First-principles data

Cl on Se's site beside a vacancy of Se across the layer in free-standing monolayer 2H-MoSe2; DFT-HSE06 (remark: such sites, shapes and spins missed their lab check); d_NN(Cl–Mo), q = -1: 2.41 Å; Bader partial charge on the Cl atom, cell charge -1: -0.61 e